{"formula": "clean α-Al₂O₃(11̄02)", "case": "surface Al atom (bonded to 5 O, and to S of the adsorbate; level with the adsorbate-free surface's top heavy atom) beside reacted H2S (split into SH (on Al) and H (on O)), adsorbate coverage of 0.82 per nm²", "xc": "r2SCAN ΔSCF on r2SCAN+rVV10 geometries", "remark": "its lab check passed, but had no case like this; other products may be lower", "Al 2p3/2 BE shift from the substrate signal [eV]": -0.18, "ΔBE_initial(Al 2p3/2) vs. substrate peak [eV]": -0.20, "ΔBE_final(Al 2p3/2) vs. substrate peak [eV]": 0.02}
{"formula": "monoclinic HfO₂(001) hydroxylated to 7.6 bridged OH groups/nm²", "case": "Al atom (in CH3AlCl; bonded to C and Cl, and to 3 O of the surface) of the adsorbed product of the step O-H* + AlMe2Cl → O-AlMeCl* + CH4, adsorbate coverage of 0.95 per nm²", "xc": "r2SCAN ΔSCF on r2SCAN+rVV10 geometries", "remark": "not checked against measurements; the product may have lower forms", "Al 2p3/2 BE shift from the vapor-phase Me2AlCl value for Al with bonds to 2 C and Cl [eV]": -1.85, "initial-state term of the Al 2p3/2 core-level shift versus Al with 2 C and Cl neighbours in AlMe2Cl vapour [eV]": -0.52, "relaxation part of the Al 2p3/2 core-level binding-energy shift relative to Al with 2 C and Cl neighbors in isolated gas-phase (CH3)2AlCl [eV]": -1.33}
{"formula": "(0001) surface of AlN with three fluorine atoms for every four outermost aluminum atoms", "case": "surface Al atom (bonded to 3 N; 2.1 Å below the adsorbate-free surface's top heavy atom) beside intact adsorbed AlMe3, adsorbate coverage of 1.00 per nm²", "xc": "PBEsol ΔSCF on r2SCAN+rVV10 geometries", "remark": "its lab check passed, but had no case like this; the slab has an unscreened polarization field; the slab's own field lowers the top's lines by roughly 0.55 eV against the substrate's; a bond of the surface opens", "Al 2p3/2 BE shift from the substrate signal [eV]": 0.74}
{"formula": "Mo(110) (clean surface)", "case": "Al atom (in C2H6Al; bonded to 2 C, and to 3 Mo of the surface) of the adsorbed product of the step AlHMe2 → AlMe2* + H*, adsorbate coverage of 0.89 per nm²", "xc": "r2SCAN ΔSCF on r2SCAN+rVV10 geometries", "remark": "not checked against measurements; the product may have lower forms", "core-level Al 2p3/2 binding-energy shift (relative to Al bonded to H and 2 C in gaseous AlHMe2, after adding the adsorbate-free surface's work function) [eV]": -2.93, "initial-state part of the Al 2p3/2 shift (relative to Al bonded to H and 2 C in gaseous AlHMe2, after adding the adsorbate-free surface's work function) [eV]": 0.62, "final-state (screening) part of the Al 2p3/2 shift (relative to Al bonded to H and 2 C in gaseous AlHMe2, after adding the adsorbate-free surface's work function) [eV]": -3.55}
{"formula": "OH-terminated amorphous InGaZnO₄ (6.9 OH nm⁻²)", "case": "Al atom (in C3H7AlO; bonded to O, and to 3 O of the surface) of the adsorbed product of the step O-H* + O-AlMe(OiPr)* → (O)2Al(OiPr)* + CH4 (earlier: AlMe2(OiPr) monomer binds at O-H and loses Me as CH4), adsorbate coverage of 0.86 per nm²", "xc": "r2SCAN ΔSCF on r2SCAN+rVV10 geometries", "remark": "not checked against measurements; one small patch, and a learned potential made the glass; the surface is metastable, as it has a lower form; the product may have lower forms", "Al 2p3/2 binding energy shift vs. gaseous dimethylaluminum isopropoxide (reference Al bonded to O and 2 C) [eV]": -0.44, "initial-state part of the Al 2p3/2 shift (relative to Al bonded to O and 2 C in gaseous AlMe2(OiPr)) [eV]": 0.66, "ΔEFS, final-state contribution to the Al 2p3/2 BE shift relative to Al bonded to O and 2 C in gaseous DMAI [eV]": -1.10}
{"formula": "hydroxylated rutile SnO2(110), with 4.7 terminal OH and 4.7 bridging OH per nm²", "case": "Al atom (in C2H6Al; bonded to 2 C, and to 2 O of the surface) of the adsorbed product of the step O-H* + AlMe3 → O-AlMe2* + CH4, coverage 0.78 per nm²", "xc": "HSE06 ΔSCF on r2SCAN+rVV10 geometries", "remark": "not checked against measurements; the product may have lower forms", "ΔBE(Al 2p3/2) vs. Al bonded to 3 C in AlMe3(g) [eV]": -1.11}
{"formula": "Ir(111) with a quarter monolayer of O adsorbed at fcc hollows in a (2×2) pattern", "case": "Al atom (in C3H9AlN; bonded to N, and to O and 2 Ir of the surface) of reacted AlH3(NMe3) (split into C3H11AlN (on Ir and O) and H (on Ir)), adsorbate coverage of 0.98 per nm²", "xc": "RPBE ΔSCF on r2SCAN+rVV10 geometries", "remark": "not checked against measurements; other products may be lower", "core-level Al 2p3/2 binding-energy shift (relative to Al bonded to 3 H and N in gaseous AlH3(NMe3), after adding the adsorbate-free surface's work function) [eV]": 0.13}
{"formula": "bare Ge(100), with buckled dimers (p(2×2))", "case": "Al atom (bonded to 3 C, and to Ge of the surface) of intact adsorbed AlEt3, coverage 0.78 per nm²", "xc": "HSE06 ΔSCF on r2SCAN+rVV10 geometries", "remark": "not checked against measurements; at best metastable, as a reacted form is lower", "Al 2p3/2 CLS (reference: Al coordinated to 3 C in a free Et3Al molecule) [eV]": -2.64}
{"formula": "bare β-Ga2O3(010)", "case": "Al atom (in CH3AlCl; bonded to C and Cl, and to 2 O of the surface) of reacted AlMe2Cl (split into CH3AlCl (on Ga and O) and CH3 (on Ga)), coverage 0.73 per nm²", "xc": "r2SCAN ΔSCF on r2SCAN+rVV10 geometries", "remark": "not checked against measurements; the surface is metastable, as it has a lower form; other products may be lower", "Al 2p3/2 BE shift from the vapor-phase Me2AlCl value for Al with bonds to 2 C and Cl [eV]": -0.41, "initial-state term of the Al 2p3/2 core-level shift versus Al with 2 C and Cl neighbours in AlMe2Cl vapour [eV]": 0.82, "relaxation part of the Al 2p3/2 core-level binding-energy shift relative to Al with 2 C and Cl neighbors in isolated gas-phase (CH3)2AlCl [eV]": -1.23}
{"formula": "hydroxylated w-ZnO(101̄0), 3.0 OH_t + 3.0 OH_b + 3.0 H₂O per nm²", "case": "Al atom (in AlCl2; bonded to 2 Cl, and to 2 O of the surface) of the adsorbed product of the step O-H* + AlCl3 → O-AlCl2* + HCl, adsorbate coverage of 0.75 per nm²", "xc": "HSE06 ΔSCF on r2SCAN+rVV10 geometries", "remark": "not checked against measurements; the product may have lower forms", "ΔEB(Al 2p3/2) relative to Al bound to 3 Cl in AlCl₃(g) [eV]": -3.40}
{"formula": "clean RuAl(110) slab", "case": "surface Al atom (bonded to 6 Ru and 3 Al, and to Ru of the adsorbate; 0.1 Å below the adsorbate-free surface's top heavy atom; one of 2 alike) beside intact adsorbed (2,4-dimethylpentadienyl)(ethylcyclopentadienyl)ruthenium, adsorbate coverage of 1.00 per nm²", "xc": "PBEsol ΔSCF on r2SCAN+rVV10 geometries", "remark": "its lab check passed, but had no case like this; partly dissociated, with a bond stretched by over 18%", "Al 2p3/2 BE shift from the substrate signal [eV]": 0.15}